With r²SCAN, we obtain for a neutral magnesium monovacancy (site 1 of 3) in monoclinic ordered Mg0.375Cd0.25Zn0.375O (Cm, #8) (32-atom host supercell) an average outward movement of the atoms coordinating the defect site of 0.216 Å and a max. displacement of host atoms of 0.231 Å.

Calculations on trigonal Sc3AgAu2Al3 (P31c, #159) with r²SCAN (remark: doubtful) yield a mixing enthalpy with respect to P-62c ScAuAl and P-62c ScAgAl of 6.828 meV atom⁻¹.

Measurements on HgS (phase not stated) find a band gap of 2.0 eV (pigment vermilion). With GGA-PBEsol, we obtain for monoclinic mercury(II) sulfide (HgS) (C2, #5) a calculated electronic band gap of 1.17 eV.

With HSE, we obtain for an iridium dopant on a platinum site in orthorhombic Y4PtAl3 (Pmm2, #25) (1 in every 4 substituted) an electronic density of states near the Fermi level (within about 0.4 eV) of 0.608 states/eV per atom.

Calculations on monoclinic ordered In0.25Ga0.75P0.5As0.5 (Cm, #8) with evGW0@r²SCAN yield a calculated electronic band gap of 1.62 eV.

Calculations on a lead dopant on an indium site in tetragonal La4InTe3 (I4/mmm, #139) (1 in every 4 substituted) with r²SCAN+SOC yield an electronic density of states near the Fermi level (within about 0.4 eV) of 0.465 states/eV per atom.

With GGA-PBEsol, we obtain for an iron dopant on a nickel site (8-fold site) in CaCu5-type YbNi5 (1 in every 30 substituted) a degree of spin polarisation around EF of -41.72 % and a highest spin magnetic moment among all atomic sites of 2.575 Bohr magnetons.

Calculations on a phosphorus dopant on a selenium site in a sheet of Sn2Te2Se (1 in every 7 substituted) with HSE (remark: doubtful) yield a substitution energy of 0.71 eV.

With HSE, we obtain for a silicon dopant on a gallium site (site 3 of 4) in monoclinic In3Ga4PAs6 (Cm, #8) (1 in every 12 substituted) a calculated max. energy gap near EF of 0.247 eV and a calculated HOMO-LUMO energy gap ΔEHL of 0.000 eV.

Calculations on hexagonal Ti2Mn3Si (P63/mmc, #194) with r²SCAN yield a bulk elastic modulus of 225 GPa.

Calculations on a (010) slab of double perovskite Ca2ScSbO6 (slab thickness = 11.3 Å) with LDA yield a conduction band minimum below the vacuum level of 3.96 eV.

Calculations on TaNbGa (Fmm2) with LAK yield an electronic density of states near the Fermi level (within about 0.4 eV) of 0.761 states/eV per atom.

With HSE, we obtain for Si substituting for Al (4-fold site) in Mg2InAl3O8 (C2/m) (1 in 6) a calculated max. energy gap near EF of 4.419 eV and a calculated HOMO-LUMO energy gap ΔEHL of 0.000 eV.

Calculations on a cobalt dopant on a zirconium site in cubic perovskite barium zirconium oxide (1 in every 8 substituted) with HSE yield a lattice constant a of 4.164 Å, an average distance from the dopant site to its 6 nearest neighbors of 2.010 Å and a volume change per atom of -2.016 %.

Calculations on rhombohedral Bi2C3N6 (R-3c, #167) with HSE yield a calculated density of 4.494 g/cm³, a ⟨dNN⟩ of 1.431 Å, a lattice constant a of 6.828 Å, a c-axis lattice parameter of 29.54 Å and an average distance d_avg from Bi to the 6 nearest atoms of 2.445 Å.

Calculations on a (11-20) slab of rhombohedral KClF6 (R-3, #148) (slab thickness = 3.7 Å) with GGA-PBEsol yield an IP of 8.22 eV.

Calculations on an indium dopant on a molybdenum site (site 3 of 3) in a sheet of TaMo3ReS10 (1 in every 6 substituted) with GGA-PBEsol yield a net μ_spin per cell of 0.997 Bohr magnetons and a highest spin magnetic moment among all atomic sites of 0.280 Bohr magnetons.

Calculations on In substituting for Si (4-fold site) in Co3Si7 (Im-3m) (1 in 28) with vdW-DF-C09 (remark: doubtful: it includes the strain energy of another functional's geometry) yield a substitution energy of 1.00 eV.

Calculations on a (001) slab of monoclinic CrRh2Te4 (C2/m, #12) (slab thickness = 17.8 Å) with MACE-MPA-0 (machine-learned potential) yield a surface energy of 0.84 J/m^2.

With MS-B86bl, we obtain for a (11-20) slab of trigonal NbW4Mo (P3m1, #156) (slab thickness = 4.5 Å) a calculated electronic band gap of 0.00 eV.

With mTASK, we obtain for a (010) slab of monoclinic BaIn4Sb2 (C2/m, #12) (slab thickness = 12.7 Å) a calculated electronic band gap of 0.00 eV.

Calculations on YbPdIr (Imma) with r²SCAN (remark: doubtful: two programs disagree under PBEsol) yield a ⟨dNN⟩ of 2.755 Å, a lattice constant a of 5.119 Å and an average distance d_avg from Ir to the 6 nearest atoms of 2.638 Å.

Calculations on a two-dimensional crystal of rhombohedral Bi2SSe2 (R3m, #160) (layer count 1) with r²SCAN+rVV10 yield a calculated minimum direct energy gap of 1.705 eV.

Calculations on a neutral Fe interstitial in Na2FeSe2 (Ibam) (30-atom cell) with HSE (remark: not the ground state; doubtful: the cells may differ in a second way, such as a distortion that only some of them made, so their differences needn't come from the stated change) yield a calculated max. energy gap near EF of 1.577 eV and a calculated HOMO-LUMO energy gap ΔEHL of 1.577 eV.